RbKMgH4 in I4mm, tetragonal was studied in DFT-PBEsol, where its bulk modulus B_0 equals 22 GPa.